{"compound": "HCl adsorbed on bare Mo(110)", "system": "coverage 0.89 per nm², intact", "method": "rev-vdW-DF2", "remark": "at best metastable, as a reacted form is lower in r2SCAN+rVV10", "shortest bond from adsorbate Cl to surface Mo [Å]": 2.68}